an O vacancy near the interface of amorphous Al2O3 on bixbyite In2O3(001), 5.2 Å into the amorphous Al2O3 from interface 1, at a site bonded to 3 Al / TASK (remark: one site in one model; shallow levels aren't counted; the defect moves or rebonds away from this site; a nearby site is lower; a lower state of another sort isn't counted; a lower structure may be missing) / ground-state defect charge q for ε_F at the valence-band maximum of In2O3 (bixbyite) 2 e / equilibrium charge state (E_F at the CBM of bixbyite-type In2O3) 1 e